PBEsol ΔSCF on r2SCAN+rVV10 geometries gives a Si atom (bonded to 3 O and C) of intact adsorbed (3-aminopropyl)triethoxysilane on dehydrated a-SiO<sub>2</sub> surface carrying free OH groups (1.4 per nm²) alongside strained, exposed Si atoms (coverage 0.69 per nm²) (remark: not checked against measurements; one small patch, and a learned potential made the glass; the surface is metastable, as it has a lower form) a core-level Si 2p3/2 binding-energy shift (relative to Si bonded to 3 O and C in gaseous APTES) of 0.89 eV.
HISS predicts that oxygen vacancy (V_O) close to the interface between amorphous Al<sub>2</sub>O<sub>3</sub> and amorphous SiO<sub>2</sub> (5.2 Å into the amorphous Al2O3 from interface 1) (remark: one site in one model; the glass itself may hold the carrier; the same calculation in HSE06 missed its lab check) has an E<sub>t</sub> − E<sub>v</sub> (0/-2), a-Al<sub>2</sub>O<sub>3</sub> of 5.86 eV.
r2SCAN+rVV10 on rev-vdW-DF2 geometries predicts that an ordered monolayer of the carboxylic acid C12H24O3 (R-COOH → RCOO* + ½ H2, R = 11-hydroxyundecyl) on clean (110) facet of NiAl (remark: this kind of calculation missed its lab check) has a packing density with the lower energy per molecule (3.46 vs. 4.33) of 4.33 molecules/nm².
ωB97M-V/SMD//B3LYP-D4 gives Si-Si bond oxidation by H<sub>2</sub>O<sub>2</sub> in water (silicon cluster model Si(SiH<sub>3</sub>)(OH)<sub>2</sub>-SiH<sub>3</sub>) (6 further explicit waters, etchant at 1 mol/L, multistep oxidation) (remark: this method missed its lab check) a reactant-complex free energy at 25 °C, referenced to the free reactants of 16.1 kJ mol⁻¹, a ΔG(separated reactants → intermediate adduct) at 25 °C of 66.6 kJ mol⁻¹, a free energy of the second transition state (Si–O bond forming, Si–Si and O–O bonds breaking, hydrogen transfer) with respect to the isolated reactants at 25 °C of 87.9 kJ mol⁻¹ and a Gibbs free energy of the product complex relative to the separated reactants at 25 °C of -534.9 kJ mol⁻¹.
HSE06 on r2SCAN+rVV10 geometries predicts that Sc+P co-substituted HfO<sub>2</sub> with the tetragonal P42/nmc structure (cation-site fractions: 6.25% Sc, 6.25% P) (stress-free, one quasi-random Hf28Sc2P2O64 cell) (remark: not checked against measurements; the tetragonal cell is distorted, and is tetragonal only on average) has a calculated VBM–CBM gap (counting any defect levels) of 6.1 eV.
optB88-vdW//rev-vdW-DF2 gives the reaction Ni(CH2CHCH2)2* → Ni(CH2CHCH2)(CH2CCH2)* + H* on Si-terminated NiSi2(111) precovered with 5.2 CH3 per nm² (1.15 nm² cell) (remark: the same calculation in rev-vdW-DF2 missed its lab check on clean surfaces' barriers; the surface itself rearranges) an activation energy from the adsorbed reactant of 1.68 eV and a transition-state energy relative to the gas-phase reactant of -0.05 eV.
HSE06 gives Sn on As's site in Al8SbAs7 in F-43m (an ordered alloy, on the 24g site with 4 Al neighbours at a mean 2.47 Å) (remark: not checked against measurements) a most positive stable charge state of 1 e and a lowest thermodynamically stable charge state of -1 e.
r²SCAN predicts that an In atom (bonded to 5 O; 2.73 Å from the defect) at interstitial H (charge +1; as a hydroxyl; nearest metals Zn at 2.4 Å, Zn at 2.5 Å, Zn at 2.5 Å, Zn at 2.6 Å and In at 2.7 Å) in amorphous In-Zn oxide (In:Zn = 1:5) (remark: such values missed their lab check, which had only other elements; a learned potential made the glass) has a ¹¹⁵In C_Q of 115 MHz and an EFG tensor asymmetry of 0.43.
r2SCAN+rVV10//rev-vdW-DF2 gives CH<sub>3</sub> adsorbed on Si-terminated PtSi(011) (b < a < c) precovered with 15.8 Si nm⁻² (1.58 nm² cell) (remark: the same calculation in rev-vdW-DF2 missed its lab check on clean surfaces; the surface itself rearranges; the layer rearranges into a lower form than its reference; the search may have missed a lower arrangement of the layer) an E<sub>ads</sub> (negative if bound) of -2.84 eV and a ΔΔE_ads vs. clean surface (positive = weaker binding) of 0.24 eV.
transition-state theory with Eckart tunneling on PW6B95-D3(BJ)//ωB97X-D3(BJ) predicts that the gas-phase reaction of Ta((CH<sub>3</sub>)<sub>3</sub>CN)(N(CH<sub>3</sub>)<sub>2</sub>)3 with SiH<sub>2</sub>Cl<sub>2</sub> giving Ta((CH<sub>3</sub>)<sub>3</sub>CN)(N(CH<sub>3</sub>)<sub>2</sub>)2(SiHCl<sub>2</sub>) and HN(CH<sub>3</sub>)<sub>2</sub> (remark: not checked against measurements) has a log10 of the high-pressure-limit rate constant (cm³ molecule⁻¹ s⁻¹) at 100 °C of -26.8, a log10 of the high-pressure-limit rate constant (cm³ molecule⁻¹ s⁻¹) at 200 °C of -24.4, a log10 of the high-pressure-limit rate constant (cm³ molecule⁻¹ s⁻¹) at 300 °C of -22.8 and a log10 of the high-pressure-limit rate constant (cm³ molecule⁻¹ s⁻¹) at 400 °C of -21.6.
HSE06-D3(BJ)//r2SCAN+rVV10 with a ωB97M-V cluster correction predicts that the reaction N-H* + Al(iBu)3 → N-Al(iBu)2* + isobutane (first ligand exchange) on β-Si3N4(0001) with 6.0 NH2 and 6.0 NH per nm² (1.50 nm² cell) (remark: r2SCAN+rVV10 missed its lab check on barriers) has a transition-state energy above the adsorbed reactants of 1.49 eV, a saddle-point energy relative to the reactant asymptote of -0.36 eV, a reverse barrier from the adsorbed products of 1.61 eV and an overall kinetic barrier (largest E<sub>later</sub> − E<sub>earlier</sub> over all pairs of states, counting desorption) of 1.49 eV.
r²SCAN predicts that an O atom (bonded to 3 In and 1 Ga; 3.32 Å from the defect) at an O vacancy (charge 0; the missing O was bonded to 3 In; nearest metals In at 1.5 Å, In at 2.3 Å, In at 2.8 Å, In at 3.8 Å and In at 3.9 Å) in amorphous In-Ga-Zn oxide (In:Ga:Zn = 4:1:1) (remark: not checked against measurements; a learned potential made the glass; includes a lasting rearrangement of the glass; with the core hole its sign may differ) has an O 1s BE shift (initial state only) vs. mean O BE of the defect-free film of 0.08 eV and an O 1s BE shift (initial state only, same atom, defective minus pristine) of -0.17 eV.
RPBE//rev-vdW-DF2 predicts that dissociation of adsorbed Ru(acac)3 into Ru(CH<sub>3</sub>C(O)CHC(CH<sub>2</sub>)O)(acac)2* and H* over Ru(10-15) at a precoverage of 8.9 H atoms per nm² (1.69 nm² cell, acac: acetylacetonate) (remark: the reactant is unbound in this method, so this means little) has an activation energy from the adsorbed reactant of 0.12 eV.
RPBE predicts that PtAl<sub>2</sub> in Fm-3m (fluorite-type structure, in uniaxial strain normal to (111), lateral lattice held) has a true axial stress σ<sub>t</sub> under 18% tensile strain of 18.9 GPa, a true axial stress σ<sub>t</sub> under 19.8% tensile strain of 19.1 GPa, a true axial stress σ<sub>t</sub> under 21% tensile strain of 19.0 GPa, a true axial stress σ<sub>t</sub> under 22.5% tensile strain of 18.5 GPa and a true axial stress σ<sub>t</sub> under 24% tensile strain of 17.9 GPa.
HSE06 on r2SCAN geometries predicts that an O atom (bonded to 1 Ga and 3 Zn at 1.89 to 2.46 Å) in amorphous 1:3:6 indium-gallium-zinc oxide (defect-free, quenched sample 6) (remark: such values missed their lab check; a learned potential made the glass) has a NQCC C_Q for ¹⁷O of -4.45 MHz.
LDA predicts that polar Pca2₁ ZrO<sub>2</sub> containing Ga on 6.25% of cation sites together with compensating O-site vacancies on 1.56% of O sites ((001) film at -3% biaxial strain, one quasi-random Zr30Ga2O63 cell, uniform polarization reversal through the tetragonal structure) (remark: not checked against measurements) has a barrier height for polarization switching of 51.2 meV per formula unit, a reaction energy of polarization switching, E<sub>final</sub> − E<sub>initial</sub>, without dopant rearrangement of 42.4 meV per formula unit and a half the switched polarization along c of 53.8 μC/cm².